Computed values

According to HSE06 ΔSCF on r2SCAN geometries, amorphous In-Zn oxide (In:Zn = 1:1) (defect-free, quenched sample 1) (remark: such values missed their lab check; a learned potential made the glass) has a change in the mean binding-energy difference O 1s less In 3d (relative to crystalline In2O3) of -0.01 eV and a change in the mean binding-energy difference O 1s less Zn 2p (relative to crystalline ZnO) of -0.53 eV.

According to LAK ΔSCF on r2SCAN geometries, amorphous InGaZnO4 (defect-free, quenched sample 6) (remark: such values missed their lab check; a learned potential made the glass) has a change in the mean binding-energy difference O 1s less In 3d (relative to crystalline In2O3) of 0.16 eV, a change in the mean binding-energy difference O 1s less Ga 2p (relative to crystalline β-Ga2O3) of -0.25 eV and a change in the mean binding-energy difference O 1s less Zn 2p (relative to crystalline ZnO) of -0.39 eV.

According to LAK ΔSCF on r2SCAN geometries, a-InGaZnO (In:Ga:Zn = 1:3:6) (defect-free) (remark: such values missed their lab check; a learned potential made the glass) has a change in the mean binding-energy difference O 1s less In 3d (relative to crystalline In2O3, highest of 4 quenched samples) of 0.35 eV, a scatter (1σ) of the change in the mean binding-energy difference O 1s less In 3d (over 4 quenched samples) of 0.13 eV, a change in the mean binding-energy difference O 1s less Zn 2p (relative to crystalline ZnO, mean over 4 quenched samples) of -0.25 eV, a change in the mean binding-energy difference O 1s less Zn 2p (relative to crystalline ZnO, lowest of 4 quenched samples) of -0.26 eV, a change in the mean binding-energy difference O 1s less Zn 2p (relative to crystalline ZnO, highest of 4 quenched samples) of -0.23 eV and a scatter (1σ) of the change in the mean binding-energy difference O 1s less Zn 2p (over 4 quenched samples) of 0.01 eV.

At the r2SCAN ΔSCF level, a-InGaZnO (In:Ga:Zn = 2:1:1) (defect-free, quenched sample 3) (remark: such values missed their lab check; a learned potential made the glass) shows a change in the mean binding-energy difference O 1s less In 3d (relative to crystalline In2O3) of 0.00 eV, a change in the mean binding-energy difference O 1s less Ga 2p (relative to crystalline β-Ga2O3) of -0.44 eV and a change in the mean binding-energy difference O 1s less Zn 2p (relative to crystalline ZnO) of -0.56 eV.

According to LAK ΔSCF on r2SCAN geometries, amorphous In2O3 (a-In2O3) (defect-free) (remark: such values missed their lab check; a learned potential made the glass) has a change in the mean binding-energy difference O 1s less In 3d (relative to crystalline In2O3, mean over 4 quenched samples) of -0.11 eV, a change in the mean binding-energy difference O 1s less In 3d (relative to crystalline In2O3, lowest of 4 quenched samples) of -0.14 eV, a change in the mean binding-energy difference O 1s less In 3d (relative to crystalline In2O3, highest of 4 quenched samples) of -0.10 eV and a scatter (1σ) of the change in the mean binding-energy difference O 1s less In 3d (over 4 quenched samples) of 0.02 eV.

At the r2SCAN ΔSCF level, amorphous In-Ga-Zn oxide (In:Ga:Zn = 2:2:1) (defect-free, quenched sample 1) (remark: such values missed their lab check; a learned potential made the glass) shows a change in the mean binding-energy difference O 1s less In 3d (relative to crystalline In2O3) of 0.09 eV, a change in the mean binding-energy difference O 1s less Ga 2p (relative to crystalline β-Ga2O3) of -0.31 eV and a change in the mean binding-energy difference O 1s less Zn 2p (relative to crystalline ZnO) of -0.20 eV.

According to HSE06 ΔSCF on r2SCAN geometries, a-InGaZnO (In:Ga:Zn = 3:1:1) (defect-free, quenched sample 2) (remark: such values missed their lab check; a learned potential made the glass) has a change in the mean binding-energy difference O 1s less In 3d (relative to crystalline In2O3) of -0.11 eV, a change in the mean binding-energy difference O 1s less Ga 2p (relative to crystalline β-Ga2O3) of -0.40 eV and a change in the mean binding-energy difference O 1s less Zn 2p (relative to crystalline ZnO) of -0.46 eV.

According to r2SCAN ΔSCF, a-InGaZnO (In:Ga:Zn = 10:1:1) (defect-free, quenched sample 3) (remark: such values missed their lab check; a learned potential made the glass) has a change in the mean binding-energy difference O 1s less In 3d (relative to crystalline In2O3) of -0.07 eV, a change in the mean binding-energy difference O 1s less Ga 2p (relative to crystalline β-Ga2O3) of -0.34 eV and a change in the mean binding-energy difference O 1s less Zn 2p (relative to crystalline ZnO) of -0.34 eV.

At the HSE06 ΔSCF on r2SCAN geometries level, amorphous In-Zn oxide (In:Zn = 2:1) (defect-free, quenched sample 1) (remark: such values missed their lab check; a learned potential made the glass) shows a change in the mean binding-energy difference O 1s less In 3d (relative to crystalline In2O3) of -0.13 eV and a change in the mean binding-energy difference O 1s less Zn 2p (relative to crystalline ZnO) of -0.54 eV.

At the r2SCAN ΔSCF level, a-InZnO (In:Zn = 5:1) (defect-free, quenched sample 1) (remark: such values missed their lab check; a learned potential made the glass) shows a change in the mean binding-energy difference O 1s less In 3d (relative to crystalline In2O3) of -0.11 eV and a change in the mean binding-energy difference O 1s less Zn 2p (relative to crystalline ZnO) of -0.64 eV.

At the LAK ΔSCF on r2SCAN geometries level, a-InGaO (In:Ga = 3:1) (defect-free, quenched sample 4) (remark: such values missed their lab check; a learned potential made the glass) shows a change in the mean binding-energy difference O 1s less In 3d (relative to crystalline In2O3) of -0.01 eV and a change in the mean binding-energy difference O 1s less Ga 2p (relative to crystalline β-Ga2O3) of -0.30 eV.

At the HSE06 ΔSCF on r2SCAN geometries level, amorphous In-Ga-Zn oxide (In:Ga:Zn = 2:1:2) (defect-free, quenched sample 2) (remark: such values missed their lab check; a learned potential made the glass) shows a change in the mean binding-energy difference O 1s less In 3d (relative to crystalline In2O3) of -0.05 eV, a change in the mean binding-energy difference O 1s less Ga 2p (relative to crystalline β-Ga2O3) of -0.36 eV and a change in the mean binding-energy difference O 1s less Zn 2p (relative to crystalline ZnO) of -0.38 eV.

At the LAK ΔSCF on r2SCAN geometries level, a-InGaO (In:Ga = 1:1) (defect-free, quenched sample 1) (remark: such values missed their lab check; a learned potential made the glass) shows a change in the mean binding-energy difference O 1s less In 3d (relative to crystalline In2O3) of 0.02 eV and a change in the mean binding-energy difference O 1s less Ga 2p (relative to crystalline β-Ga2O3) of -0.35 eV.

According to r2SCAN ΔSCF, a-InGaZnO (In:Ga:Zn = 3:1:2) (defect-free, quenched sample 7) (remark: such values missed their lab check; a learned potential made the glass) has a change in the mean binding-energy difference O 1s less In 3d (relative to crystalline In2O3) of 0.00 eV, a change in the mean binding-energy difference O 1s less Ga 2p (relative to crystalline β-Ga2O3) of -0.44 eV and a change in the mean binding-energy difference O 1s less Zn 2p (relative to crystalline ZnO) of -0.44 eV.

According to r2SCAN ΔSCF, a-InGaZnO (In:Ga:Zn = 1:1:2) (defect-free, quenched sample 4) (remark: such values missed their lab check; a learned potential made the glass) has a change in the mean binding-energy difference O 1s less In 3d (relative to crystalline In2O3) of 0.13 eV, a change in the mean binding-energy difference O 1s less Ga 2p (relative to crystalline β-Ga2O3) of -0.09 eV and a change in the mean binding-energy difference O 1s less Zn 2p (relative to crystalline ZnO) of -0.34 eV.

According to HSE06 ΔSCF on r2SCAN geometries, a-InZnO (In:Zn = 1:3) (defect-free, quenched sample 3) (remark: such values missed their lab check; a learned potential made the glass) has a change in the mean binding-energy difference O 1s less In 3d (relative to crystalline In2O3) of -0.03 eV and a change in the mean binding-energy difference O 1s less Zn 2p (relative to crystalline ZnO) of -0.44 eV.

According to HSE06 ΔSCF on r2SCAN geometries, a-InGaZnO (In:Ga:Zn = 1:4:1) (defect-free, quenched sample 2) (remark: such values missed their lab check; a learned potential made the glass) has a change in the mean binding-energy difference O 1s less In 3d (relative to crystalline In2O3) of 0.28 eV, a change in the mean binding-energy difference O 1s less Ga 2p (relative to crystalline β-Ga2O3) of -0.15 eV and a change in the mean binding-energy difference O 1s less Zn 2p (relative to crystalline ZnO) of -0.07 eV.

At the HSE06 ΔSCF on r2SCAN geometries level, a-InZnO (In:Zn = 1:5) (defect-free, quenched sample 1) (remark: such values missed their lab check; a learned potential made the glass) shows a change in the mean binding-energy difference O 1s less In 3d (relative to crystalline In2O3) of -0.09 eV and a change in the mean binding-energy difference O 1s less Zn 2p (relative to crystalline ZnO) of -0.35 eV.

According to LAK ΔSCF on r2SCAN geometries, a-InGaZnO (In:Ga:Zn = 1:1:4) (defect-free, quenched sample 2) (remark: such values missed their lab check; a learned potential made the glass) has a change in the mean binding-energy difference O 1s less In 3d (relative to crystalline In2O3) of 0.19 eV, a change in the mean binding-energy difference O 1s less Ga 2p (relative to crystalline β-Ga2O3) of -0.44 eV and a change in the mean binding-energy difference O 1s less Zn 2p (relative to crystalline ZnO) of -0.29 eV.

At the LAK ΔSCF on r2SCAN geometries level, a-InGaZnO (In:Ga:Zn = 2:1:3) (defect-free, quenched sample 1) (remark: such values missed their lab check; a learned potential made the glass) shows a change in the mean binding-energy difference O 1s less In 3d (relative to crystalline In2O3) of 0.01 eV, a change in the mean binding-energy difference O 1s less Ga 2p (relative to crystalline β-Ga2O3) of -0.42 eV and a change in the mean binding-energy difference O 1s less Zn 2p (relative to crystalline ZnO) of -0.40 eV.

At the r2SCAN ΔSCF level, a-InGaZnO (In:Ga:Zn = 5:1:3) (defect-free) (remark: such values missed their lab check; a learned potential made the glass) shows a change in the mean binding-energy difference O 1s less In 3d (relative to crystalline In2O3, highest of 4 quenched samples) of 0.10 eV, a scatter (1σ) of the change in the mean binding-energy difference O 1s less In 3d (over 4 quenched samples) of 0.06 eV, a change in the mean binding-energy difference O 1s less Zn 2p (relative to crystalline ZnO, mean over 4 quenched samples) of -0.51 eV, a change in the mean binding-energy difference O 1s less Zn 2p (relative to crystalline ZnO, lowest of 4 quenched samples) of -0.59 eV, a change in the mean binding-energy difference O 1s less Zn 2p (relative to crystalline ZnO, highest of 4 quenched samples) of -0.39 eV and a scatter (1σ) of the change in the mean binding-energy difference O 1s less Zn 2p (over 4 quenched samples) of 0.08 eV.

According to LAK ΔSCF on r2SCAN geometries, a-InGaZnO (In:Ga:Zn = 1:3:2) (defect-free, quenched sample 5) (remark: such values missed their lab check; a learned potential made the glass) has a change in the mean binding-energy difference O 1s less In 3d (relative to crystalline In2O3) of 0.25 eV, a change in the mean binding-energy difference O 1s less Ga 2p (relative to crystalline β-Ga2O3) of -0.18 eV and a change in the mean binding-energy difference O 1s less Zn 2p (relative to crystalline ZnO) of -0.30 eV.

At the LAK ΔSCF on r2SCAN geometries level, amorphous In-Ga-Zn oxide (In:Ga:Zn = 4:2:3) (defect-free, quenched sample 2) (remark: such values missed their lab check; a learned potential made the glass) shows a change in the mean binding-energy difference O 1s less In 3d (relative to crystalline In2O3) of 0.07 eV, a change in the mean binding-energy difference O 1s less Ga 2p (relative to crystalline β-Ga2O3) of -0.35 eV and a change in the mean binding-energy difference O 1s less Zn 2p (relative to crystalline ZnO) of -0.35 eV.

According to r2SCAN ΔSCF, amorphous In-Ga-Zn oxide (In:Ga:Zn = 3:2:1) (defect-free, quenched sample 1) (remark: such values missed their lab check; a learned potential made the glass) has a change in the mean binding-energy difference O 1s less In 3d (relative to crystalline In2O3) of 0.12 eV, a change in the mean binding-energy difference O 1s less Ga 2p (relative to crystalline β-Ga2O3) of -0.42 eV and a change in the mean binding-energy difference O 1s less Zn 2p (relative to crystalline ZnO) of -0.37 eV.